Compound & Space group & Case & Theory & ΔE$_f$ [eV per atom] & experiment \\
\hline
NaSr$_2$MgRe$_2$O$_9$ & P4/mmm, tetragonal & - & r2SCAN & -2.33 & - \\
Ti$_2$Ta$_6$O$_{11}$ & P$\bar{3}$m1, trigonal & - & r2SCAN+U & -2.67 & - \\
MgPTe$_3$ & R$\bar{3}$, rhombohedral & - & r2SCAN & -0.39 & - \\
Cs$_3$Bi$_2$NbV$_2$O$_{12}$ & Cc, monoclinic & - & r2SCAN & -2.27 & - \\
AISe & Cmmm, orthorhombic & - & r2SCAN+rVV10 & -0.44 & AgInSe2 (I-42d): formation enthalpy -241.8 kJ/mol \\
Ra$_4$ZrTi$_2$SnO$_{12}$ & P6$_3$mc, hexagonal & - & HSE06 & -2.94 & - \\
WNiB$_2$ & C2/m, monoclinic & - & r2SCAN & -0.30 & - \\
PtSn$_2$S$_6$ & P$\bar{3}$1m, trigonal & - & HSE06+D3 & -0.51 & - \\
monoclinic Bi$_2$Ir & P2$_1$/c & - & r2SCAN & -0.06 & - \\
SrNb$_2$Se$_4$ & Pbcm, orthorhombic & - & HSE06 & -1.39 & - \\
CaTiO$_2$ & P$\bar{6}$m2, hexagonal & - & r2SCAN+U & -2.80 & - \\
In7Ir9S24 & R3 & - & r2SCAN+rVV10 & -0.58 & - \\
ScPSe$_4$ & P2$_1$, monoclinic & - & HSE06 & -0.86 & - \\
TiTa$_3$C$_2$N$_2$ & R$\bar{3}$m, rhombohedral & - & r2SCAN & -1.09 & - \\
TiV2Mo6 & P-31m & - & revTPSS & -0.11 & - \\
beta-cristobalite SiO2 & I-42d & - & HSE06 & -2.93 & SiO2 (α): formation enthalpy -910.7 kJ/mol (single crystal, 298.15 K, calorimetry) \\
Hg$_2$AsP$_3$ & P2$_1$, monoclinic & - & r2SCAN+rVV10 & 0.03 & - \\
Mg$_2$Au & P4/nmm, tetragonal & - & r2SCAN & -0.44 & - \\
CuBe2AlO4 & R-3m & - & r2SCAN+U & -2.71 & - \\
α-Ta5Si3 & I4/mcm & - & r2SCAN & -0.67 & formation enthalpy -76 kcal/mol (298 K) \\
CuSc$_2$AsSe$_2$ & R3m, rhombohedral & - & HSE06 & -1.39 & - \\
YMn2H & C2/m & - & PBEsol & -0.04 & - \\
NF3·HF & Cm & no spin & r2SCAN+rVV10 & -0.89 & - \\
Ca7Ti3Ta5N15 & P2/m & - & r2SCAN & -1.52 & - \\
YB$_2$C & Pbam, orthorhombic & - & r2SCAN & -0.61 & - \\
VRhB3 & Cmcm & - & r2SCAN & -0.59 & - \\
NaAgCd$_2$B$_2$S$_6$ & P1, triclinic & - & r2SCAN+rVV10 & -0.66 & - \\
InSbSe$_3$ & Pnma, orthorhombic & - & r2SCAN+rVV10 & -0.49 & - \\
Ni3Sc12N12H2 & Immm & - & r2SCAN & -1.76 & - \\
CdZrSnS$_4$ & Imma, orthorhombic & - & r2SCAN+rVV10 & -1.07 & - \\
Cs$_2$TlGaTe$_4$ & I$\bar{4}$2m, tetragonal & - & r2SCAN & -0.78 & - \\
Sc$_3$Zr$_4$Tc$_{16}$Zn & P3m1, trigonal & - & r2SCAN & -0.29 & - \\